Calculated properties

According to HSE06 hybrid DFT, neutral Si on the Cu site in Ba3Cu2Si4 (space group C2/m) (27-atom supercell, referenced to the pure elements) (remark: doubtful: it includes the strain energy of another functional's geometry) has a defect formation enthalpy ΔHf of -0.7 eV.
According to HSE06 hybrid DFT, a neutral N vacancy (site 3 of 3) in Ga2Al2N3P (space group R3m) (32-atom supercell, referenced to the pure elements) (remark: doubtful: it includes the strain energy of another functional's geometry) has a defect formation enthalpy ΔHf of 4.2 eV.